Simulation summary

With PBEsol, we obtain for orthorhombic intermetallic Ag$_5$CdSn$_2$ (space group Pmm2) an atomic volume of 18.8 Å^3/atom.